Simulation summary

compound & space group & method & result \\
\hline
monoclinic Co2PdS12Ta4 & C2/m, #12 & r2SCAN+rVV10 & single-layer electron affinity 5.82 eV; layer height h from lowest to highest nucleus 5.04 Å; interlayer d-spacing of the bulk 6.25 Å; nearest atom-pair distance across the interlayer gap 3.32 Å \\
orthorhombic GeHfS4 & Cmc21, #36 & r2SCAN+rVV10 & single-layer electron affinity 4.19 eV; layer height h from lowest to highest nucleus 6.63 Å; interlayer d-spacing of the bulk 7.22 Å; nearest atom-pair distance across the interlayer gap 3.58 Å \\
Na2MoO2F4·H2O & P212121 & r2SCAN+rVV10 & single-layer electron affinity 4.05 eV; layer height h from lowest to highest nucleus 8.90 Å; interlayer d-spacing of the bulk 9.29 Å; nearest atom-pair distance across the interlayer gap 1.94 Å \\
LaSe2I2 & P-1 & r2SCAN+rVV10 & single-layer electron affinity 4.89 eV; layer height h from lowest to highest nucleus 4.13 Å; interlayer d-spacing of the bulk 6.94 Å; nearest atom-pair distance across the interlayer gap 3.56 Å \\
monoclinic ClInTe & P21/c, #14 & r2SCAN+rVV10 & single-layer electron affinity 4.10 eV; layer height h from lowest to highest nucleus 6.08 Å; interlayer d-spacing of the bulk 7.39 Å; nearest atom-pair distance across the interlayer gap 3.56 Å \\
monoclinic C14H12CdN6O2S2 & P21/c, #14 & r2SCAN+rVV10 & single-layer electron affinity 3.36 eV; layer height h from lowest to highest nucleus 11.59 Å; interlayer d-spacing of the bulk 10.80 Å; nearest atom-pair distance across the interlayer gap 1.90 Å \\
monoclinic Cl6GdIr & C2, #5 & r2SCAN+rVV10 & single-layer electron affinity 4.28 eV; net magnetisation M of the isolated layer 7 μB per formula unit; layer height h from lowest to highest nucleus 2.87 Å; interlayer d-spacing of the bulk 5.89 Å; nearest atom-pair distance across the interlayer gap 3.54 Å \\
monoclinic O4Sb2Sr & C2/m, #12 & r2SCAN+rVV10 & single-layer electron affinity 1.93 eV; layer height h from lowest to highest nucleus 6.23 Å; interlayer d-spacing of the bulk 9.59 Å; nearest atom-pair distance across the interlayer gap 3.67 Å \\
monoclinic NiPtSe4 & P2/m, #10 & r2SCAN+rVV10 & single-layer electron affinity 5.13 eV; layer height h from lowest to highest nucleus 2.64 Å; interlayer d-spacing of the bulk 5.07 Å; nearest atom-pair distance across the interlayer gap 3.30 Å \\
monoclinic S3Th & P21/m, #11 & r2SCAN+rVV10 & single-layer electron affinity 4.06 eV; layer height h from lowest to highest nucleus 6.17 Å; interlayer d-spacing of the bulk 9.01 Å; nearest atom-pair distance across the interlayer gap 3.65 Å \\
monoclinic CaO3Se & P21/c, #14 & r2SCAN+rVV10 & single-layer electron affinity 1.21 eV; layer height h from lowest to highest nucleus 3.93 Å; strain ε of the layer when freed from the bulk 0.0 %; interlayer d-spacing of the bulk 6.17 Å; nearest atom-pair distance across the interlayer gap 2.99 Å \\
tetragonal PbSe & I4/mmm, #139 & r2SCAN+rVV10 & single-layer electron affinity 2.94 eV; layer height h from lowest to highest nucleus 2.83 Å; strain ε of the layer when freed from the bulk 0.3 %; interlayer d-spacing of the bulk 6.54 Å; nearest atom-pair distance across the interlayer gap 3.68 Å \\
monoclinic AmCrO6 & C2, #5 & r2SCAN+rVV10 & single-layer electron affinity 6.62 eV; net magnetisation M of the isolated layer 3 μB per formula unit; layer height h from lowest to highest nucleus 2.54 Å; interlayer d-spacing of the bulk 4.27 Å; nearest atom-pair distance across the interlayer gap 2.82 Å \\
rhombohedral Sb2Se3 & R-3m, #166 & r2SCAN+rVV10 & single-layer electron affinity 4.81 eV; layer height h from lowest to highest nucleus 6.87 Å; strain ε of the layer when freed from the bulk -0.4 %; interlayer d-spacing of the bulk 9.66 Å; nearest atom-pair distance across the interlayer gap 3.66 Å \\
GaS & P63/mmc & r2SCAN+rVV10 & single-layer electron affinity 3.70 eV; layer height h from lowest to highest nucleus 4.58 Å; strain ε of the layer when freed from the bulk 0.0 %; interlayer d-spacing of the bulk 7.75 Å; nearest atom-pair distance across the interlayer gap 3.79 Å \\
monoclinic Ag2Br8Pd & C2/m, #12 & r2SCAN+rVV10 & single-layer electron affinity 6.09 eV; layer height h from lowest to highest nucleus 3.54 Å; interlayer d-spacing of the bulk 5.01 Å; nearest atom-pair distance across the interlayer gap 3.68 Å \\